Calculated properties

Crystal; Symmetry; System; Functional; Near-Fermi-level density of states (DOS, window half-width ≈ 0.4 eV) [states/eV per atom]
Nb4Al2CN; P-3m1, No. 164; Ta incorporated on the Nb sublattice (Ta_Nb) (next to 3 C), 1 of 16 replaced; r2SCAN; 0.327